DFT results

With DFT-LDA, we obtain for 1T-Se2Ta (-1% [1-100] uniaxial strain) an average DOS within approximately ±0.2 eV of the Fermi level of 0.464 states/eV per atom, an average electron speed at the Fermi level of 6.060 10⁵ m/s, a strain-induced change in total energy of 0.992 meV/atom and a tension-positive uniaxial stress of -1.490 GPa.